Simulation summary

| Formula | Symmetry | Case | Functional | Result |
|---|---|---|---|---|
| N5Ti3V2 | R-3m, No. 166 | pressurized to 20 GPa | DFT-r2SCAN | lattice constant a 2.909 Å; lattice constant c 35.44 Å; density 6.053 g/cm³; mean distance to the nearest neighbour 2.047 Å; shortest distance from N to its first shell of neighbours 2.036 Å; longest distance from N to its first shell of neighbours 2.077 Å |
| CuPd3 | Cmmm, No. 65 | ε_biax = +1.6% in the (001) plane | DFT-PBEsol | lattice constant a 5.453 Å; lattice constant b 7.787 Å; lattice constant c 2.670 Å; density 11.21 g/cm³; mean distance to the nearest neighbour 2.670 Å; shortest distance from Cu to its first shell of neighbours 2.670 Å |
| B8NbTaTi2 | Pmmm, No. 47 | ε_biax = +3% in the (100) plane | DFT-PBEsol | lattice constant a 3.023 Å; lattice constant b 5.456 Å; lattice constant c 6.654 Å; density 6.900 g/cm³; mean distance to the nearest neighbour 1.986 Å; shortest distance from Nb to its first shell of neighbours 2.455 Å |
| WMo3S4Se4 | Pm | -1% biaxial strain in the (001) plane | rev-vdW-DF2 | lattice constant a 5.542 Å; lattice constant b 3.202 Å; lattice constant c 12.79 Å; density 6.700 g/cm³; mean distance to the nearest neighbour 2.448 Å; shortest distance from S to its first shell of neighbours 2.405 Å |
| Ba4O15PbTi5 | P4/mmm, No. 123 | [110] axis strained uniaxially by -1% | DFT-r2SCAN | lattice constant a 3.970 Å; lattice constant c 19.98 Å; density 6.515 g/cm³; mean distance to the nearest neighbour 2.146 Å; shortest distance from Ti to its first shell of neighbours 1.954 Å; longest distance from Ti to its first shell of neighbours 2.012 Å |
| ordered Sn0.625Ge0.375O | Cm, No. 8 | - | rVV10 | lattice constant a 5.382 Å; lattice constant b 5.381 Å; lattice constant c 19.13 Å; density 5.632 g/cm³; mean distance to the nearest neighbour 2.177 Å; β of the conventional cell 90.01 ° |
| ClRe3S4 | P-1, No. 2 | ε_biax = -1.5% in the (001) plane | PBE+D3(BJ) | lattice constant a 6.249 Å; lattice constant b 6.300 Å; lattice constant c 8.666 Å; density 7.575 g/cm³; mean distance to the nearest neighbour 2.376 Å; shortest distance from Re to its first shell of neighbours 2.334 Å |
| AlB2GaN4 | Amm2, No. 38 | [100] axis strained uniaxially by -1% | DFT-PBEsol | lattice constant a 2.777 Å; lattice constant b 5.603 Å; lattice constant c 8.382 Å; density 4.440 g/cm³; mean distance to the nearest neighbour 1.689 Å; shortest distance from Ga to its first shell of neighbours 1.884 Å |